Computed values

- bcc Fe (space group Im-3m): PBE+rVV10L DOS near EF (about ±0.2 eV) 0.945 states/eV per atom, mean magnitude of the group velocity on the Fermi surface 4.094 10⁵ m/s, degree of spin polarisation around EF 46.41 %, highest spin magnetic moment among all atomic sites 2.151 μB [expt.: ordered moment = 2.2 μB (for Fe, polarized neutron diffraction)]
- Ti4O5 (space group I4/m), (100) surface, 10.0 Å film: DFT (LDA) DOS near EF (about ±0.2 eV) 0.380 states/eV per atom
- (11-20) CNNb2 surface (space group R-3m), 4.7 Å thick film: DFT-PBE DOS near EF (about ±0.2 eV) 0.570 states/eV per atom
- (001) B1 CNb surface, 9.0 Å thick film: PW91 DOS near EF (about ±0.2 eV) 0.405 states/eV per atom